* niobium disulphide in P-62c, No. 190: HSE06 calculated energy gap 0.00 eV; vs experiment: NbS2 (2H, P63/mmc): band gap 0 eV (a metal, no gap)